First-principles data

Within DFT-HSE06, N on O's site near the interface of amorphous SiO2 on amorphous InGaZnO4 (3.0 Å into the amorphous InGaZnO4 from interface 1, at a site bonded to 1 Ga + 1 In + 2 Zn) (remark: one site in one model; a metastable level; includes a wider rearrangement of the stack; not converged with the cell's size; its depth differs with its charge; this method missed its lab check; includes rebonding) is found to have a Franck–Condon (vertical) transition level from charge +2 to +1, above Ev of a-InGaZnO4 of 3.36 eV, a lattice relaxation energy following the vertical +2 → +1 transition of 2.12 eV and a mass-weighted displacement ΔQ between charge states +2 and +1 of 21.4 amu^½ Å.